Calculated properties

ordered Hf0.5Zr0.5O2 in Pc, monoclinic, complex of a Si-for-Hf substitution and a N-for-O substitution, polar orthorhombic phase, Hf and Zr in alternate (001) planes, charge -1, on the O site with 2 Hf at 2.12 to 2.24 Å and 2 Zr at 2.15 to 2.26 Å by r²SCAN (remark: such values missed their lab check, which had only other elements) -> initial-state Zr 3d binding-energy shift from the perfect crystal (one atom 2.9 Å from the defect's centre) -0.36 eV, initial-state Zr 3d binding-energy shift from the perfect crystal (one atom 3.0 Å from the defect's centre) -0.20 eV, initial-state Zr 3d binding-energy shift from the perfect crystal (one atom 3.6 Å from the defect's centre) 0.12 eV, initial-state Zr 3d binding-energy shift from the perfect crystal (one atom 4.4 Å from the defect's centre) -0.44 eV
monoclinic ZrO2 in P21/c, C on O's site next to Cl on O's site, charge -1, on the O site with 4 Zr at 2.15 to 2.27 Å and the O site with 3 Zr at 2.05 to 2.16 Å by r²SCAN (remark: such values missed their lab check, which had only other elements) -> initial-state Zr 3d binding-energy shift from the perfect crystal (one atom 1.8 Å from the defect's centre) -0.81 eV, initial-state Zr 3d binding-energy shift from the perfect crystal (one atom 1.9 Å from the defect's centre) -0.73 eV, initial-state Zr 3d binding-energy shift from the perfect crystal (mean over 2 atoms 3.1 Å from the defect's centre) -0.71 eV, initial-state Zr 3d binding-energy shift from the perfect crystal (one atom 3.4 Å from the defect's centre) -0.11 eV, initial-state Zr 3d binding-energy shift from the perfect crystal (one atom 5.6 Å from the defect's centre) -0.30 eV